DFT results

N-adsorbed Si-terminated CoSi2(100) surface of the fluorite phase, 1 N atom per cell, cell cross-section parallel to the surface: 113 Å²; PBEsol + Boltzmann transport (remark: the same calculation in r2SCAN missed its lab check on pure metals; the bare face reconstructs in this cell; includes a change of the whole surface's reconstruction); diffuseness 1 - p of electron scattering (share of drift momentum lost, 0 if specular) 0.587; added resistivity times thickness per surface of a thick film 9.71 μΩ cm nm; diffuse-scattering cross-section per defect -5.5 Å²; rise in resistivity times thickness over the clean surface's, scaled to one defect per nm² -0.91 μΩ cm nm
hcp Ru(10-11) surface with a single Cl adatom per surface supercell, slab cut with the second layer 0.34 Å beneath the top one, 105 Å² in-plane cell; r2SCAN + Boltzmann transport (remark: this method missed its lab check); diffuseness 1 - p of electron scattering (share of drift momentum lost, 0 if specular) 0.632; added resistivity times thickness per surface of a thick film (averaged over current directions) 5.70 μΩ cm nm; added resistivity times thickness per surface of a thick film (current along [1-210]) 5.33 μΩ cm nm; added resistivity times thickness per surface of a thick film (current along [10-1-2]) 6.06 μΩ cm nm; diffuse-scattering cross-section per defect 11.6 Å²; rise in resistivity times thickness over the clean surface's, scaled to one defect per nm² 1.04 μΩ cm nm
(111)-oriented cubic L12 Al3Lu at a coverage of one oxygen adatom per cell, cell cross-section parallel to the surface: 120 Å²; LAK + Boltzmann transport (remark: the same calculation in r2SCAN missed its lab check on pure metals); diffuseness 1 - p of electron scattering (share of drift momentum lost, 0 if specular) 0.745; added resistivity times thickness per surface of a thick film 16.46 μΩ cm nm; diffuse-scattering cross-section per defect 12.1 Å²; rise in resistivity times thickness over the clean surface's, scaled to one defect per nm² 2.68 μΩ cm nm
fcc Ir(100) with a single Ta adatom per supercell, cell cross-section parallel to the surface: 118 Å²; r2SCAN + Boltzmann transport (remark: this method missed its lab check); diffuseness 1 - p of electron scattering (share of drift momentum lost, 0 if specular) 0.450; added resistivity times thickness per surface of a thick film 3.34 μΩ cm nm; diffuse-scattering cross-section per defect 21.7 Å²; rise in resistivity times thickness over the clean surface's, scaled to one defect per nm² 1.61 μΩ cm nm
bcc Mo(110) with one adsorbed F atom per cell, 112 Å² surface cell; PBEsol + Boltzmann transport (remark: the same calculation in r2SCAN missed its lab check); diffuseness 1 - p of electron scattering (share of drift momentum lost, 0 if specular) 0.276; added resistivity times thickness per surface of a thick film (averaged over current directions) 2.83 μΩ cm nm; added resistivity times thickness per surface of a thick film (current along [001]) 3.01 μΩ cm nm; added resistivity times thickness per surface of a thick film (current along [1-10]) 2.64 μΩ cm nm; diffuse-scattering cross-section per defect 18.8 Å²; rise in resistivity times thickness over the clean surface's, scaled to one defect per nm² 1.93 μΩ cm nm
CsCl-type OsAl(110) roughened by a half-monolayer strip of its own atoms between two straight steps, about 12.7 Å between adjacent steps, 76 Å² simulation cell area; PBEsol + Boltzmann transport (remark: the same calculation in r2SCAN missed its lab check on pure metals; the bare face reconstructs in a wider cell); diffuseness 1 - p of electron scattering (share of drift momentum lost, 0 if specular) 0.727; added resistivity times thickness per surface of a thick film (averaged over current directions) 7.88 μΩ cm nm; added resistivity times thickness per surface of a thick film (current along [001], parallel to the steps) 1.95 μΩ cm nm; added resistivity times thickness per surface of a thick film (current along [1-10], across the steps) 13.86 μΩ cm nm
fcc Cu(111) with an O coverage of 12.4 atoms/nm², randomly deposited and annealed, sample-averaged (N = 2), 89 Å² surface area per cell; PBEsol + Boltzmann transport (remark: the same calculation in r2SCAN missed its lab check; some of the deposited atoms didn't stay); diffuseness 1 - p of electron scattering (share of drift momentum lost, 0 if specular) 0.754; added resistivity times thickness per surface of a thick film 8.71 μΩ cm nm
Si adatom on bcc W(110), one per surface cell, cell cross-section parallel to the surface: 114 Å²; PBEsol + spin-orbit coupling + Boltzmann transport (remark: the same calculation in r2SCAN missed its lab check); diffuseness 1 - p of electron scattering (share of drift momentum lost, 0 if specular) 0.351; added resistivity times thickness per surface of a thick film (averaged over current directions) 5.53 μΩ cm nm; added resistivity times thickness per surface of a thick film (current along [001]) 6.77 μΩ cm nm; added resistivity times thickness per surface of a thick film (current along [1-10]) 4.28 μΩ cm nm; diffuse-scattering cross-section per defect 32.2 Å²; rise in resistivity times thickness over the clean surface's, scaled to one defect per nm² 5.08 μΩ cm nm
IrAl(110) surface (CsCl prototype) with one nitrogen adatom per simulation cell, cell cross-section parallel to the surface: 101 Å²; PBEsol + Boltzmann transport (remark: the same calculation in r2SCAN missed its lab check on pure metals; a wider cell would probably scatter more); diffuseness 1 - p of electron scattering (share of drift momentum lost, 0 if specular) 0.315; added resistivity times thickness per surface of a thick film (averaged over current directions) 12.85 μΩ cm nm; added resistivity times thickness per surface of a thick film (current along [001]) 5.30 μΩ cm nm; added resistivity times thickness per surface of a thick film (current along [1-10]) 20.18 μΩ cm nm; diffuse-scattering cross-section per defect 8.4 Å²; rise in resistivity times thickness over the clean surface's, scaled to one defect per nm² 3.41 μΩ cm nm
TaN-capped bcc W(100), thin cap generated by melt-quench, overlayer of 44 atoms/nm², configurational average (n = 2), 161 Å² surface supercell; LAK + Boltzmann transport (remark: the same calculation in r2SCAN missed its lab check; a learned potential made the layer; the bare face reconstructs in this cell); diffuseness 1 - p of electron scattering (share of drift momentum lost, 0 if specular) 0.730; added resistivity times thickness per surface of a thick film 16.75 μΩ cm nm
fcc Al(100) with an O coverage of 7.8 atoms/nm², randomly deposited and annealed, sample-averaged (N = 2), 128 Å² surface area per cell; PBEsol + Boltzmann transport (remark: the same calculation in r2SCAN missed its lab check); diffuseness 1 - p of electron scattering (share of drift momentum lost, 0 if specular) 0.726; added resistivity times thickness per surface of a thick film 7.68 μΩ cm nm
F-covered RuAl(110) (CsCl structure type), 8.0 F atoms nm⁻², random deposition followed by annealing, sample-averaged (N = 2), 101 Å² surface area per cell; r2SCAN + Boltzmann transport (remark: this method missed its lab check on pure metals); diffuseness 1 - p of electron scattering (share of drift momentum lost, 0 if specular) 0.747; added resistivity times thickness per surface of a thick film (averaged over current directions) 8.15 μΩ cm nm; added resistivity times thickness per surface of a thick film (current along [001]) 3.99 μΩ cm nm; added resistivity times thickness per surface of a thick film (current along [1-10]) 12.30 μΩ cm nm
MnP-type PdSi(010) with a flat, clean surface, primitive surface cell; LAK + Boltzmann transport (remark: the same calculation in r2SCAN missed its lab check on pure metals); diffuseness 1 - p of electron scattering (share of drift momentum lost, 0 if specular) 0.500; added resistivity times thickness per surface of a thick film (averaged over current directions) 11.32 μΩ cm nm; added resistivity times thickness per surface of a thick film (current along [100]) 8.78 μΩ cm nm; added resistivity times thickness per surface of a thick film (current along [001]) 13.85 μΩ cm nm; diffuseness 1 - p of electron scattering (share of drift momentum lost, 0 if specular) (before relaxation) 0.484; added resistivity times thickness per surface of a thick film (if it were fully diffuse) 22.65 μΩ cm nm
Al-terminated D022 Al3Ta(001) with a flat, clean surface, primitive surface unit cell; r2SCAN + Boltzmann transport (remark: this method missed its lab check on pure metals); diffuseness 1 - p of electron scattering (share of drift momentum lost, 0 if specular) 0.024; added resistivity times thickness per surface of a thick film 2.34 μΩ cm nm; diffuseness 1 - p of electron scattering (share of drift momentum lost, 0 if specular) (before relaxation) 0.023; added resistivity times thickness per surface of a thick film (if it were fully diffuse) 99.00 μΩ cm nm
Al-terminated D022 Al3V(001) with a flat, clean surface, primitive surface unit cell; LAK + Boltzmann transport (remark: the same calculation in r2SCAN missed its lab check on pure metals); diffuseness 1 - p of electron scattering (share of drift momentum lost, 0 if specular) 0.008; added resistivity times thickness per surface of a thick film 1.78 μΩ cm nm; diffuseness 1 - p of electron scattering (share of drift momentum lost, 0 if specular) (before relaxation) 0.009; added resistivity times thickness per surface of a thick film (if it were fully diffuse) 235.86 μΩ cm nm
fluorite-structured AuAl2(110) with one hydrogen adatom in each surface cell, cell cross-section parallel to the surface: 153 Å²; PBEsol + spin-orbit coupling + Boltzmann transport (remark: the same calculation in r2SCAN missed its lab check on pure metals; the bare face reconstructs in this cell); diffuseness 1 - p of electron scattering (share of drift momentum lost, 0 if specular) 0.372; added resistivity times thickness per surface of a thick film (averaged over current directions) 7.43 μΩ cm nm; added resistivity times thickness per surface of a thick film (current along [1-10]) 5.95 μΩ cm nm; added resistivity times thickness per surface of a thick film (current along [001]) 8.97 μΩ cm nm; diffuse-scattering cross-section per defect 15.5 Å²; rise in resistivity times thickness over the clean surface's, scaled to one defect per nm² 3.09 μΩ cm nm
D022 Al3Ti(112) with one adsorbed C atom per cell, cell cross-section parallel to the surface: 110 Å²; LAK + Boltzmann transport (remark: the same calculation in r2SCAN missed its lab check on pure metals); diffuseness 1 - p of electron scattering (share of drift momentum lost, 0 if specular) 0.893; added resistivity times thickness per surface of a thick film (averaged over current directions) 22.56 μΩ cm nm; added resistivity times thickness per surface of a thick film (current along [11-1]) 28.22 μΩ cm nm; added resistivity times thickness per surface of a thick film (current along [1-10]) 16.93 μΩ cm nm; diffuse-scattering cross-section per defect 22.3 Å²; rise in resistivity times thickness over the clean surface's, scaled to one defect per nm² 5.63 μΩ cm nm
Si-terminated MnP-type IrSi(100) with a flat, clean surface, cut with its top layer 0.76 Å above the next (Si) layer, primitive surface cell; r2SCAN + Boltzmann transport (remark: this method missed its lab check on pure metals); diffuseness 1 - p of electron scattering (share of drift momentum lost, 0 if specular) 0.653; added resistivity times thickness per surface of a thick film (averaged over current directions) 14.06 μΩ cm nm; added resistivity times thickness per surface of a thick film (current along [010]) 1.49 μΩ cm nm; added resistivity times thickness per surface of a thick film (current along [001]) 26.68 μΩ cm nm; diffuseness 1 - p of electron scattering (share of drift momentum lost, 0 if specular) (before relaxation) 0.755; added resistivity times thickness per surface of a thick film (if it were fully diffuse) 21.54 μΩ cm nm
I4/mmm Pt2Si(112) with one adsorbed C atom per cell, cell cross-section parallel to the surface: 137 Å²; PBEsol + spin-orbit coupling + Boltzmann transport (remark: the same calculation in r2SCAN missed its lab check on pure metals); diffuseness 1 - p of electron scattering (share of drift momentum lost, 0 if specular) 0.840; added resistivity times thickness per surface of a thick film (averaged over current directions) 26.16 μΩ cm nm; added resistivity times thickness per surface of a thick film (current along [11-1]) 22.45 μΩ cm nm; added resistivity times thickness per surface of a thick film (current along [1-10]) 29.88 μΩ cm nm; diffuse-scattering cross-section per defect 3.7 Å²; rise in resistivity times thickness over the clean surface's, scaled to one defect per nm² 1.15 μΩ cm nm
H-covered fluorite NiSi2(111) (Si-terminated substrate, 8.0 adatoms per nm², randomly placed and annealed), average of 2 samples, as-cut top layer 0.78 Å above the next (Ni) layer, surface cell area 151 Å²; PBEsol + Boltzmann transport (remark: the same calculation in r2SCAN missed its lab check on pure metals); diffuseness 1 - p of electron scattering (share of drift momentum lost, 0 if specular) 0.605; added resistivity times thickness per surface of a thick film 17.13 μΩ cm nm
(100) surface of CsCl-type NiAl with one O atom per periodic cell adsorbed on its terminating Al plane, cell cross-section parallel to the surface: 131 Å²; PBEsol + Boltzmann transport (remark: the same calculation in r2SCAN missed its lab check on pure metals); diffuseness 1 - p of electron scattering (share of drift momentum lost, 0 if specular) 0.235; added resistivity times thickness per surface of a thick film 2.69 μΩ cm nm; diffuse-scattering cross-section per defect 27.7 Å²; rise in resistivity times thickness over the clean surface's, scaled to one defect per nm² 3.18 μΩ cm nm
C-covered RhAl(110) (CsCl structure type), 8.0 C atoms nm⁻², random deposition followed by annealing, sample-averaged (N = 2), 100 Å² surface area per cell; LAK + Boltzmann transport (remark: the same calculation in r2SCAN missed its lab check on pure metals; a wider cell would probably scatter more); diffuseness 1 - p of electron scattering (share of drift momentum lost, 0 if specular) 0.668; added resistivity times thickness per surface of a thick film (averaged over current directions) 19.56 μΩ cm nm; added resistivity times thickness per surface of a thick film (current along [001]) 24.13 μΩ cm nm; added resistivity times thickness per surface of a thick film (current along [1-10]) 15.12 μΩ cm nm
Mo/Si-terminated A15 Mo3Si(100) with 15.7 O atoms per nm², deposited at random and annealed, sample-averaged (N = 2), 95 Å² surface area per cell; PBEsol + Boltzmann transport (remark: the same calculation in r2SCAN missed its lab check on pure metals); diffuseness 1 - p of electron scattering (share of drift momentum lost, 0 if specular) 0.778; added resistivity times thickness per surface of a thick film (averaged over current directions) 15.44 μΩ cm nm; added resistivity times thickness per surface of a thick film (current along the less resistive of two perpendicular surface axes) 15.18 μΩ cm nm; added resistivity times thickness per surface of a thick film (current along the more resistive of two perpendicular surface axes) 15.70 μΩ cm nm
Al-terminated D022 Al3Hf(001) with a flat, clean surface, primitive surface unit cell; PBEsol + Boltzmann transport (remark: the same calculation in r2SCAN missed its lab check on pure metals); diffuseness 1 - p of electron scattering (share of drift momentum lost, 0 if specular) 0.232; added resistivity times thickness per surface of a thick film 6.04 μΩ cm nm; diffuseness 1 - p of electron scattering (share of drift momentum lost, 0 if specular) (before relaxation) 0.219; added resistivity times thickness per surface of a thick film (if it were fully diffuse) 25.99 μΩ cm nm
Pd/Si-terminated Fe2P-type Pd2Si(0001) with one adsorbed O atom per cell, cut with its top layer 1.75 Å above the next (Pd/Si) layer, termination variant 1, 145 Å² surface cell; r2SCAN + Boltzmann transport (remark: this method missed its lab check on pure metals); diffuseness 1 - p of electron scattering (share of drift momentum lost, 0 if specular) 0.312; added resistivity times thickness per surface of a thick film 15.54 μΩ cm nm; diffuse-scattering cross-section per defect 36.3 Å²; rise in resistivity times thickness over the clean surface's, scaled to one defect per nm² 18.13 μΩ cm nm
CsCl-type RuSi(110) capped with a thin melt-quenched TiN layer, overlayer of 44 atoms/nm², configurational average (n = 2), 96 Å² surface supercell; PBEsol + Boltzmann transport (remark: the same calculation in r2SCAN missed its lab check on pure metals; a learned potential made the layer; so thin a layer can crystallize, which makes the result depend on the cell; a wider cell would probably scatter more); diffuseness 1 - p of electron scattering (share of drift momentum lost, 0 if specular) 0.556; added resistivity times thickness per surface of a thick film (averaged over current directions) 17.26 μΩ cm nm; added resistivity times thickness per surface of a thick film (current along [001]) 14.17 μΩ cm nm; added resistivity times thickness per surface of a thick film (current along [1-10]) 20.36 μΩ cm nm
flat, uncovered (001) face of NiSi in the MnP structure, ending in a layer of Si atoms, terminated with the top layer 0.59 Å above the next ((Ni)) layer, (1×1) surface cell; PBEsol + Boltzmann transport (remark: the same calculation in r2SCAN missed its lab check on pure metals; the bare face reconstructs in a wider cell); diffuseness 1 - p of electron scattering (share of drift momentum lost, 0 if specular) 0.235; added resistivity times thickness per surface of a thick film (averaged over current directions) 4.07 μΩ cm nm; added resistivity times thickness per surface of a thick film (current along [010]) 7.12 μΩ cm nm; added resistivity times thickness per surface of a thick film (current along [100]) 1.03 μΩ cm nm; diffuseness 1 - p of electron scattering (share of drift momentum lost, 0 if specular) (before relaxation) 0.207; added resistivity times thickness per surface of a thick film (if it were fully diffuse) 17.35 μΩ cm nm
Al-terminated L12 Al3Sc(211) with a flat, clean surface, primitive surface unit cell; PBEsol + Boltzmann transport (remark: the same calculation in r2SCAN missed its lab check on pure metals); diffuseness 1 - p of electron scattering (share of drift momentum lost, 0 if specular) 0.650; added resistivity times thickness per surface of a thick film (averaged over current directions) 15.42 μΩ cm nm; added resistivity times thickness per surface of a thick film (current along [01-1]) 12.62 μΩ cm nm; added resistivity times thickness per surface of a thick film (current along [1-1-1]) 18.23 μΩ cm nm; diffuseness 1 - p of electron scattering (share of drift momentum lost, 0 if specular) (before relaxation) 0.669; added resistivity times thickness per surface of a thick film (if it were fully diffuse) 23.74 μΩ cm nm
MnP-type NiSi(010) capped with a thin melt-quenched Si3N4 layer, overlayer of 49 atoms/nm², configurational average (n = 2), 114 Å² surface supercell; LAK + Boltzmann transport (remark: the same calculation in r2SCAN missed its lab check on pure metals; a learned potential made the layer); diffuseness 1 - p of electron scattering (share of drift momentum lost, 0 if specular) 0.887; added resistivity times thickness per surface of a thick film (averaged over current directions) 19.29 μΩ cm nm; added resistivity times thickness per surface of a thick film (current along [100]) 14.88 μΩ cm nm; added resistivity times thickness per surface of a thick film (current along [001]) 23.71 μΩ cm nm
(111)-oriented cubic L12 Al3Zr at a coverage of one fluorine adatom per cell, cell cross-section parallel to the surface: 116 Å²; PBEsol + Boltzmann transport (remark: the same calculation in r2SCAN missed its lab check on pure metals; a wider cell would probably scatter more); diffuseness 1 - p of electron scattering (share of drift momentum lost, 0 if specular) 0.587; added resistivity times thickness per surface of a thick film 10.12 μΩ cm nm; diffuse-scattering cross-section per defect 8.5 Å²; rise in resistivity times thickness over the clean surface's, scaled to one defect per nm² 1.47 μΩ cm nm
Si-terminated fluorite NiSi2(111) under a thin melt-quenched SiC layer, 44 added atoms per nm², averaged over 2 structures, slab cut so its surface layer lies 0.78 Å above the subsurface (Ni) layer, lateral cell area 151 Å²; LAK + Boltzmann transport (remark: the same calculation in r2SCAN missed its lab check on pure metals; a learned potential made the layer); diffuseness 1 - p of electron scattering (share of drift momentum lost, 0 if specular) 0.780; added resistivity times thickness per surface of a thick film 24.43 μΩ cm nm
D019 Al3Y(0001) with a flat, clean surface, primitive surface unit cell; r2SCAN + Boltzmann transport (remark: this method missed its lab check on pure metals); diffuseness 1 - p of electron scattering (share of drift momentum lost, 0 if specular) 0.320; added resistivity times thickness per surface of a thick film 19.18 μΩ cm nm; diffuseness 1 - p of electron scattering (share of drift momentum lost, 0 if specular) (before relaxation) 0.313; added resistivity times thickness per surface of a thick film (if it were fully diffuse) 59.98 μΩ cm nm